According to SevenNet-0 (machine-learned potential), In2B3As2Sb3 (space group R3m) has a formation energy of 0.23 eV/atom.
At the r²SCAN+SOC level, Cd₃STe₄Zn₂ (space group Cm) (remark: doubtful: it includes the strain energy of another functional's geometry) shows a formation energy of -0.60 eV/atom.
According to GGA-PBEsol, TaIrPtAl (space group R3m) (remark: doubtful) has a formation energy of -0.55 eV/atom.
At the r²SCAN+rVV10 level, BeHg₂MgS₆Zn₂ (space group Cm) shows a formation energy of -0.89 eV/atom.
At the GGA-PBEsol level, BBr₂MgO₃TlZn (space group R3) shows a formation energy of -1.84 eV/atom.
According to HSE, Mg7Sn (space group Fm-3m) (remark: doubtful: it includes the strain energy of another functional's geometry) has a formation energy of -0.05 eV/atom.
According to optB86b-vdW, AlCu₂Si₂ (space group P-3m1) has a formation energy of 0.12 eV/atom.
At the r²SCAN+SOC level, Ag₂F₆Pt (space group R-3) shows a formation energy of -1.45 eV/atom.